DFT results

Q: What does r²SCAN+rVV10 give for perovskite CaTiO3:Bi,Na (1 Bi_Ca + 1 Na_Ca per 8 f.u.) (most stable configuration found, stress-free, Pm symmetry) (remark: not checked against measurements)?
A: The average Ca–ligand bond length is 2.467 Å, the d_min of Ca bonds is 2.318 Å, the effective coordination number (ECN) of calcium is 7.7, the largest Ca displacement magnitude u_max from ideal positions is 0.29 Å, the average Bi–ligand bond length is 2.462 Å and the d_min of Bi bonds is 2.361 Å.